Calculated properties

When GaZr4Ge [I422] is calculated with DFT-r2SCAN, the Drude plasma frequency is 3.69 eV, the root-mean-square Fermi velocity is 3.77 ×10⁵ m/s, the product of electrical resistivity ρ and carrier mean free path λ is 14.3 ×10⁻¹⁶ Ω m², the minimum unscreened plasma frequency is 3.33 eV, the Drude plasma energy (maximum over directions) is 4.33 eV and the electrical resistivity times electron mean free path (ρ·λ) for transport along the best axis is 11.5 ×10⁻¹⁶ Ω m².
When In8Ni4Y [I4/mmm] is calculated with DFT-r2SCAN, the L* is 79, the a* is -2, the CIELAB yellow-blue coordinate b* is 4 and the C* is 4.